Calculated properties

Q: What does DFT-r2SCAN give for polar orthorhombic (Pca21) Hf0.5Zr0.5O2 with Ti on 6.25% of the cation sites ((001) epitaxial film, biaxial strain of -3%, alloy modelled by one Hf15Zr15Ti2O64 SQS, spatially uniform switching via a tetragonal structure) (remark: not checked against measurements)?
A: The ΔEsw (switching barrier) is 74.8 meV per formula unit, the energy of the switched state relative to the initial state, with the dopant sites unchanged is 2.9 meV per formula unit and the c-axis spontaneous polarization, half the polarization change on switching is 63.5 μC cm⁻².

Task: estimate the r2SCAN+rVV10 result for the reaction Hf(OCH3)2* + 2 F* → Hf vacancy + HfF2(OCH3)2(g) at a top Hf atom (originally bonded to already come out onto the surface, 6.3 Å from its site, and has 6 F) on HfO2(-111) (monoclinic, fluorinated surface, 18.3 F/nm²) (surface: rebuilt, cell area: 1.31 nm²) (remark: not checked against measurements; includes a rearrangement of the surface; the surface has many rebuilt forms, and lower ones may exist; the surface is metastable, as it has a lower form).
Answer: etch product desorption energy 3.48 eV

Task: estimate the optB88-vdW on rev-vdW-DF2 geometries result for an ordered monolayer of the thiol C6H5F9S (R-SH → RS* + ½ H2, R = 1H,1H,2H,2H-perfluorohexyl) on pristine (110) facet of W (areal density 2.83 nm⁻², 1-molecule supercell) (remark: this kind of calculation missed its lab check; such changes were mostly too negative; noisy by about 0.05 eV).
Answer: coating-induced work function change -0.19 eV

Task: estimate the DFT (LDA) result for a (110) superlattice of rock-salt MgO and BeO (5 and 1 cation planes in turn, stress-free, space group Pm, pseudocubic axes a ≤ b) (remark: the same calculation in r2SCAN+rVV10 missed its lab check).
Answer: polar soft-mode frequency ωSM along a 392 cm^-1, ω_soft (E ∥ b) 392 cm^-1, soft-mode frequency (E ∥ c) 375 cm^-1, Δε_soft/ε_ion along a 0.13, fraction of the b-axis ionic permittivity due to the soft mode 0.13 and proportion of the ionic dielectric response along c arising from the soft phonon 0.37

Task: estimate the B2GP-PLYP-D3(BJ)//ωB97X-D3(BJ) result for the gas-phase ion-pair formation e⁻ + AlMe2(NMe3) → AlMe2⁻ + NMe3⁺ + e⁻ (remark: not checked against measurements).
Answer: thermochemical onset at 0 K 7.91 eV

Task: estimate the harmonic transition-state theory on RPBE//rev-vdW-DF2 result for the elementary step Al(CH3)3* + RuCl2(CO)3* → Al(CH3)3Cl* + RuCl(CO)3* on Al-terminated RuAl(100) (remark: no saddle, as the path falls straight to the products).
Answer: log10(kf/s⁻¹) at 200 °C, per site at unit coverages 9.6, log10(kf/s⁻¹) at 300 °C, per site at unit coverages 10.0 and log10(kf/s⁻¹) at 400 °C, per site at unit coverages 10.4

Q: What does LDA on r2SCAN+rVV10 geometries give for Al in place of Hf at the 180° domain wall on (010) in polar orthorhombic (Pca21) Hf0.5Zr0.5O2 (with the tetragonal pattern reversed and the polar layers in register, which is locally Pbca, cations ordered in planes that alternate along c, charge -1, defect at (0, 0, 0) of the non-polar parent's cell, one defect per 53 Å² of wall, wall moving with oxygen crossing the cation plane) (remark: not checked against measurements)?
A: The DW migration barrier, defect-free, same wall area is 0.766 eV.

Task: estimate the PBEsol ΔSCF on r2SCAN+rVV10 geometries result for an In atom (in CH3In; bonded to C, and to 2 Ni and 2 Si of the surface) of reacted InMe3 (split into CH3In (on Ni and Si) and 2 × CH3 (on Si)) on clean (010) face of orthorhombic NiSi (Pnma, shortest axis b) (areal coverage of 0.89 per square nanometer) (remark: not checked against measurements; the thin slab distorts; the surface is metastable, as it has a lower form; other products may be lower).
Answer: core-level In 3d5/2 binding-energy shift (relative to In bonded to 3 C in gaseous InMe3, after adding the adsorbate-free surface's work function) -1.90 eV

Q: What does r2SCAN+rVV10 give for perovskite SrTiO3 with 1 Y for Ti and 1 F for O in 8 formula units (lowest arrangement found, stress-free, space group P1) (remark: not checked against measurements)?
A: The maximum oxygen offset with respect to its site in the ideal structure is 0.49 angstrom and the maximum fluorine offset with respect to its site in the ideal structure is 0.51 angstrom.

Q: What does PBEsol ΔSCF on HSE06 geometries give for an added F atom (bonded to 1 Hf at 2.09 Å and 2 In at 2.29 to 2.31 Å; 0.3 Å into the amorphous In2O3 from the interface) at an O vacancy with added 2 F (charge 0; 0.8 Å into the amorphous In2O3 from the interface) in a stack of a-HfO2 on a-In2O3 (remark: atoms' shifts narrowly missed their lab check; one small model of the interface)?
A: The ECL(F 1s) − E_VBM(a-In2O3) on a binding-energy scale calibrated to one measured line is 683.07 eV.

Task: estimate the DFT-r2SCAN result for a Sb atom occupying a B lattice site in cubic BAs [F-43m].
Answer: N_unpaired (q = +2) 0.0, N_unpaired (q = +1) 1, N_unpaired (q = 0) 0.0 and m_loc(Sb), q = +1, PAW-sphere projection 0.06 Bohr magnetons

Task: estimate the r2SCAN+rVV10 result for the reaction C8H17S* → C8H16 + SH* at a full inhibitor layer of 1-octanethiol (bound by OctSH + OH* → C8H17S* + H2O; 4.5 per nm²) on a-Al2O3 slab with 7.2 surface OH per nm² (supercell area of 1.11 nm²) (remark: one patch of a glass that a learned potential made; the slab has a lower form).
Answer: H-S distance of the bond formed in the reaction, in the product geometry 1.36 angstrom

Task: estimate the r2SCAN+rVV10 result for Ti_6 cluster adsorbed on Ru(0001) (most stable cluster geometry obtained, surface reaction not included) (remark: this method missed its lab check; a larger cell may hold a lower, longer shape; the program warned about an electronic state).
Answer: energy released per atom when isolated adatoms aggregate into the cluster (positive if exothermic) -0.21 eV, energy cost of splitting off one atom as an isolated adatom -0.43 eV, excess energy per atom relative to the bulk metal -0.80 eV, energy released per atom on forming the adsorbed cluster from free gas-phase atoms (positive if exothermic) 5.67 eV, energy to split into supported clusters of 4 and 2 atoms -0.62 eV and energy to split into supported clusters of 3 and 3 atoms -0.94 eV

Task: estimate the DFT-HSE06 result for a defect pair of a C self-interstitial and the F interstitial in 4H-SiC [P6_3mc] (4H polytype, charge -2, spin 1/2, about Cs symmetry, nucleus: C with 4 Si at 1.86 to 1.95 Å, 2.74 Å from the atom with the most spin, mean of 2 alike).
Answer: isotropic HFCC for ¹³C 11.8 MHz, ¹³C anisotropic hyperfine parameter b (A∥ = a + 2b) 1.44 MHz, Voronoi spin population of the atom 0.014 electrons, PAW-sphere s spin population of the atom 0.002 electrons and local p-channel spin population (PAW-sphere projection) 0.006 electrons

Q: What does r2SCAN on HSE06 geometries give for a defect pair of a Cu atom occupying a Zn lattice site and a N atom occupying an O lattice site in zincite (ZnO) (charge +2, spin 1, about Cs symmetry, nucleus: Cu with 2 O at 1.85 Å and 1 N at 1.87 Å, part of the defect, 1.87 Å from the atom with the most spin) (remark: not checked against measurements)?
A: The nuclear quadrupole coupling constant e²qQ/h of ⁶³Cu is -27.0 MHz.

Task: estimate the LC-ωPBE-D3(BJ)/SMD//B3LYP-D4 with no outer waters result for the aqueous conversion of [Ta(C2H3O2)(OH)5]⁻ (octahedral, singlet, ligand bound by 1 carboxyl O) to [TaO(C2H3O2)(OH)3]⁻ (octahedral, singlet, ligand bound by 2 carboxyl O) (balanced by liquid water; ligand, in any protonation state: acetate) (remark: not checked against measurements).
Answer: change in standard Gibbs free energy at 25 °C -5.1 kJ mol⁻¹

Q: What does DFT-PBEsol give for the band of the rock of NH2 bonded to Si (the higher in wavenumber of 2 such; one mode per cell) at the reacting site after the step N-H* + SiMe3(NMe2) → N-SiMe2(NMe2)* + CH4 on β-Si3N4(0001) surface terminated with 6.0 NH2 and 6.0 NH per nm² (simulation cell of 1.5 nm²) (remark: not checked against measurements; the product may have lower forms)?
A: The IR intensity per cell with the field normal to the surface is 12 km/mol.

Q: What does HSE06 on r2SCAN geometries give for slip by 1/6[11-2] on (111) in CdTe [F-43m] (in the glide set, under 2% compressive biaxial strain in the plane) (remark: not checked against measurements)?
A: The γ_usf with in-plane atomic positions held fixed and relaxation along the plane normal is 531 mJ/m² and the generalised stacking fault energy at complete slip, with relaxation restricted to the normal direction is 9.6 mJ/m².

Task: estimate the r2SCAN+rVV10 result for AlMe2Cl adsorbed on hydroxylated hexagonal La2O3(0001), with 10.0 OH per nm² (adsorbed as the whole molecule, 0.83 per square nanometre) (remark: not checked against measurements; one of several forms of this termination; counts from the monomer, though the vapour can be largely dimers; the surface is metastable, as it has a lower form).
Answer: adsorption energy (negative if bound) -2.82 eV

Q: What does ωB97M-V/SMD//B3LYP-D4 give for the aqueous reaction Si(OH)2NH(SiH2NH)2 (ring cluster model of silicon nitride) + HF with Si–N cleavage at Si(OH)2-NH (with 3 extra explicit water molecules and 1 M etchant, via an associative route) (remark: this method missed its lab check; the change with temperature is unreliable; ωB97M-V's Si-N barriers are far below those from measured etch rates)?
A: The effective activation Gibbs energy at 80 °C (maximum rise above the lowest preceding minimum, reactants included) is 49.0 kJ mol⁻¹ and the decadic logarithm of the Eyring–Polanyi rate per bond in s⁻¹ at 80 °C with etchant at 1 mol dm⁻³ is 5.6.

Q: What does r2SCAN-D4//ωB97X-D3(BJ) give for the gas-phase reaction SiCl(CH3)3 + HOSiH2OSiH2OH → Si(CH3)3(OSiH2OSiH2OH) + HCl (second reactant: a molecular model of a pair of neighbouring silanols; surface modeled: silica) (remark: not checked against measurements; a proton relay through the neighboring OH wasn't searched, and can be far lower)?
A: The enthalpy of activation at 298 K (singlet pathway, from separated reactants) is 80.8 kJ mol⁻¹.

Task: estimate the rev-vdW-DF2 result for Ti(CH3)Cl3 adsorbate on Al-terminated γ-TiAl (110) (remark: this method missed its lab check).
Answer: adsorption energy E_ads (negative = bound) -2.36 eV and ΔE_form (ref. Ti(s), CH4(g), HCl(g), H2(g)) -5.29 eV

Q: What does r2SCAN+rVV10 give for Mo(C6H6)2 adsorbed on TiN(111), with a full layer of NH in the places of the next N (coverage 1.08 per nm², intact) (remark: not checked against measurements; an idealized termination)?
A: The adsorption energy (negative if bound) is -0.66 eV.

Q: What does PBE0-D3(BJ)/SMD//B3LYP-D4 give for the formation of SiF(OH)2(SiH3) and H2 from HF and SiH(OH)2(SiH3) in aqueous solution (1 M undissociated species in pure water, implicit solvent only) (remark: checked against only a few measurements; the continuum hydrates HF too weakly)?
A: The Gibbs free energy change for the reaction at 25 °C is -117.9 kJ mol⁻¹.